Calculated properties

crystal & space group & theory & net magnetic moment [μB/atom] \\
\hline
magnesium zinc selenide (MgZnSe$_2$) & Pmn2$_1$, orthorhombic & r²SCAN+rVV10 & 0.00 \\